BaSn2O5 [Cmcm] | HSE06 hybrid DFT | theoretical Eg 3.08 eV
Y3BO6 [#36] | HSE06 hybrid DFT | theoretical Eg 6.09 eV
Mg4TeS3 [#31] | HSE06 hybrid DFT | theoretical Eg 3.75 eV
In4SiTe4 [Pa-3] | HSE06 hybrid DFT | theoretical Eg 1.36 eV
Ba4Bi3ReO12 [#161] | HSE06 hybrid DFT | theoretical Eg 1.97 eV
AgMgPS4 [#33] | HSE06 hybrid DFT | theoretical Eg 3.11 eV
Ru3Al2Si3 [#118] | HSE06 hybrid DFT | theoretical Eg 0.86 eV
BaPb2F6 [#139] | r2SCAN+U | theoretical Eg 4.57 eV
SrAgCuGeS4 [#82] | HSE06 hybrid DFT | theoretical Eg 1.86 eV
CuAlGeSiP4 [#82] | HSE06 hybrid DFT | theoretical Eg 1.48 eV
LiCaTeI [#164] | HSE06 hybrid DFT | theoretical Eg 3.60 eV
EuIn16Ga18GeAs36 [Pm] | HSE06 hybrid DFT | theoretical Eg 0.35 eV